First-principles data

| formula | symmetry | method | DOS within ~0.4 eV of EF [states/eV per atom] |
|---|---|---|---|
| B2 RuGa | Pm3̄m, #221 | DFT (LDA) | 0.810 |